First-principles data

Co$_2$Ir$_3$W (#12) | SevenNet-l3i5 (machine-learned potential) (remark: without LO-TO splitting) | top optical phonon: 227 cm⁻¹
Ti4C2SbP (P-6m2) | PBEsol (remark: without LO-TO splitting) | top optical phonon: 593 cm⁻¹
NiZn$_3$Zr$_4$ (#123) | PBEsol (remark: without LO-TO splitting) | top optical phonon: 205 cm⁻¹
CdHg$_4$SSe$_4$ (#44) | Stillinger-Weber (force field) (remark: without LO-TO splitting) | top optical phonon: 336 cm⁻¹